DD-PBE0 on HSE06 geometries run on wurtzite AlN, O-Zr pair (O(N)–Zr(Al)), q = -1, S = 1/2, approximate Cs symmetry finished: N↑ − N↓ summed over all Al atoms = 0.26 electrons, N↑ − N↓ summed over all N atoms = 0.23 electrons, N↑ − N↓ summed over all O atoms = 0.01 electrons, N↑ − N↓ summed over all Zr atoms = 0.50 electrons
PBEsol on HSE06 geometries run on alpha-Al₂O₃ (No. 167), Hg incorporated on the Al sublattice (Hg(Al)), q = +2, S = 1/2, approximately C1 symmetry finished: N↑ − N↓ summed over all Al atoms = 0.00 electrons, N↑ − N↓ summed over all Hg atoms = 0.18 electrons, N↑ − N↓ summed over all O atoms = 0.82 electrons